With GW (G0W0@PBE), we obtain for MoSTe in R3m a computed energy band gap of 0.58 eV.